Formula	Space group	Method	Volume [Å³ per atom]
K2PbHfSe4	P2/m	LDA	27.1